Calculated properties

Calculations on RbK2Mn2F7 in I4/mmm with r²SCAN+U yield an electrons per atom (filled shells, F 2p) of 5.8 and a band centre from the valence band top (filled shells, F 2p) of -3.95 eV.
With DFT-r2SCAN, we obtain for orthorhombic Rh5Si2B in Pbam a mean Bader charge (Rh) of -0.40 e, a mean Bader charge (Si) of 0.91 e and a mean Bader charge (B) of 0.18 e.
With DFT-r2SCAN, we obtain for wurtzite-stannite Cu2CdSnS4 a distance to the next valence band of 0.00 eV.
Calculations on orthorhombic Ba2RhIrN2 in Pmmm with DFT-r2SCAN yield an interband ε2 (0.5 eV) of 15, an interband ε2 (0.75 eV) of 8.0, an interband ε2 (1 eV) of 6.5, an interband ε2 (1.25 eV) of 7.4, an interband ε2 (1.5 eV) of 8.0 and an interband ε2 (2 eV) of 4.2.
Calculations on Cs2LiTlBr6 in Fm-3m with r²SCAN+rVV10 shifted to the HSE06 gap yield a refractive index at long wavelengths of 2.00, an electronic permittivity of 3.99, a refractive index at 589 nm of 2.26, an onset of direct absorption at 1 per μm of 1.97 eV, a calculated onset above band gap of 0.36 eV and an onset of direct absorption at 10 per μm of 2.73 eV.
Calculations on monoclinic SrMnCl5 in C2/c with r²SCAN+U+rVV10 shifted to the HSE06 gap yield a refractive index at long wavelengths of 1.88, an electronic permittivity of 3.52, a refractive index at 589 nm of 2.00, a birefringence at long wavelengths of 0.231, a birefringence at 589 nm of 0.347 and an onset of direct absorption at 1 per μm of 2.42 eV.
Calculations on tetragonal BaFeNiP2 in I-4m2 with DFT-r2SCAN yield an elastic constant (C11) of 160 GPa, an elastic constant (C12) of 16.8 GPa, an elastic constant (C13) of 54.6 GPa, an elastic constant (C33) of 111 GPa, an elastic constant (C44) of 46.7 GPa and an elastic constant (C66) of 45.6 GPa.
Calculations on orthorhombic YPd2Zn10 in Fmmm with DFT-r2SCAN yield a mean Bader charge (Y) of 1.70 e, a mean Bader charge (Pd) of -0.72 e and a mean Bader charge (Zn) of -0.03 e.
With DFT-r2SCAN, we obtain for hexagonal BaPd2Al9 in P6/mmm a mean Bader charge (Ba) of 1.16 e, a mean Bader charge (Pd) of -4.45 e and a mean Bader charge (Al) of 0.86 e.
With DFT-r2SCAN, we obtain for rhombohedral NaLa2SbO6 in R-3 an electron density of states mass of 0.94 m_e, an effective density of conduction states at 300 K of 2.3e+19 per cm³, a distance to the next conduction band of 0.22 eV, a hole mass of 1.9 m_e, a hole density of states mass of 3.9 m_e and an effective density of valence states at 300 K of 2e+20 per cm³.
Calculations on monoclinic C5H8AgBrN2 in C2/c with r²SCAN+rVV10 yield a distance to the next valence band of 0.04 eV.
Calculations on tetragonal CeCuNTe in P4/nmm with DFT-r2SCAN yield a calculated least direct gap of 0.29 eV and a calculated band gap with spin-orbit coupling of 0.11 eV.
With r²SCAN+U, we obtain for triclinic CaV2(P2O7)2 in P-1 an elastic constant (C44) of 57.9 GPa, an elastic constant (C55) of 74.5 GPa, an elastic constant (C66) of 38.1 GPa, an elastic constant (C14) of 3.5 GPa, an elastic constant (C15) of -28.5 GPa and an elastic constant (C16) of 8.8 GPa.
Calculations on monoclinic Y6NSe3S2 in C2/m with DFT-r2SCAN yield a quadrupole coupling size (S) of 1.66 MHz and a highest NQR line (S) of 0.832 MHz.
With DFT-r2SCAN, we obtain for La8AuZn2 in C2/m a bulk modulus of 37 GPa.
Calculations on orthorhombic ZrMoN2 in Pnma with DFT-r2SCAN yield a reflectance (450 nm) of 43 %, a reflectance (550 nm) of 44 %, a reflectance (633 nm) of 41 % and a reflectance (650 nm) of 41 %.
Calculations on trigonal CsSrGaF6 in P312 with DFT-r2SCAN yield a field gradient Vzz (F) of 8.31 ×10²¹ V/m² and a field gradient's asymmetry (F) of 0.11.
With r²SCAN with spin–orbit coupling, we obtain for trigonal Mn2PdO6 in P-31m a magnetic anisotropy constant of 0.81 MJ/m³ and a magnetic anisotropy energy of 0.24 meV per magnetic atom.
Calculations on TaVPd4 in Pmmm with DFT-r2SCAN yield a field gradient Vzz (Ta) of -6.97 ×10²¹ V/m², a field gradient's asymmetry (Ta) of 0.25, a quadrupole coupling size (Ta) of 534 MHz, a highest NQR line (Ta) of 114 MHz, a field gradient Vzz (V) of 2.20 ×10²¹ V/m² and a field gradient's asymmetry (V) of 0.73.
Calculations on orthorhombic BaAu2Al3 in Cmcm with DFT-r2SCAN yield a nearest neighbours (Au–Al) of 2.61 Å, a nearest neighbours (Al–Al) of 2.68 Å and a nearest neighbours (Ba–Al) of 3.50 Å.
Calculations on rhombohedral IrF3 in R-3c with DFT-r2SCAN yield a shear modulus of 29.7 GPa, a Young's modulus of 77.6 GPa, a Poisson ratio of 0.31, a density of 8.56 g/cm³, a hydrostatic bulk modulus of 67.0 GPa and a universal anisotropy index of 3.6.
With DFT-r2SCAN, we obtain for Y3IrAl3GeSi in P-6 a bulk modulus of 104 GPa.
With DFT-r2SCAN, we obtain for monoclinic Mg8Ir2In in Cm a states at the Fermi level per eV per atom of its element (Ir 5d) of 0.42, a states at the Fermi level per eV per atom of its element (In 5s) of 0.041 and a states at the Fermi level per eV per atom of its element (In 5p) of 0.71.
With DFT-r2SCAN, we obtain for Sr3Au4In2 in C2/m an elastic constant (C11) of 61.3 GPa, an elastic constant (C12) of 59.4 GPa, an elastic constant (C13) of 38.2 GPa, an elastic constant (C22) of 82.4 GPa, an elastic constant (C23) of 45.3 GPa and an elastic constant (C33) of 68.5 GPa.
With DFT-r2SCAN, we obtain for cubic Ca6In2ON in Fm-3m a volume of 23 Å³/atom.
Calculations on orthorhombic La2PtZn in Amm2 with DFT-r2SCAN yield an electrons per atom (filled shells, La 5d) of 2.3, a band centre from the Fermi level (filled shells, La 5d) of -1.93 eV, an electrons per atom (filled shells, La 4f) of 0.2, a band centre from the Fermi level (filled shells, La 4f) of -1.81 eV, an electrons per atom (filled shells, Pt 5d) of 9.0 and a band centre from the Fermi level (filled shells, Pt 5d) of -3.35 eV.
With r²SCAN+U, we obtain for monoclinic V4O3F5 in Cm a net magnetic moment of 0.8 μB/atom.
With DFT-HSE06, we obtain for Y4SiTe3 in Cmmm a calculated band gap with spin-orbit coupling of 0.00 eV.
With DFT-r2SCAN, we obtain for tetragonal Ga2Al2Sn in P4/mbm a mean Bader charge (Ga) of -0.70 e, a mean Bader charge (Al) of 0.65 e and a mean Bader charge (Sn) of 0.09 e.
With DFT-r2SCAN, we obtain for Sc3AlSi2 in Immm an absorption of a small sphere in water (400 to 700 nm) of 15 μm²/μm³ and an absorption of a small sphere in water (700 to 1350 nm) of 5.6 μm²/μm³.
With r²SCAN+rVV10, we obtain for hexagonal BaAuBi in P-6m2 (remark: metallic, and in good metals electrons carry most of the heat) a bulk over shear modulus of 2.03, a longitudinal sound speed of 2.91 km/s, a transverse sound speed of 1.59 km/s, a mean sound speed of 1.77 km/s, a Debye temperature of 165 K and a minimum lattice thermal conductivity of 0.33 W/(m K).
With r²SCAN+rVV10, we obtain for monoclinic La6SiAs2Te3 in C2/m a volume of 32 Å³/atom.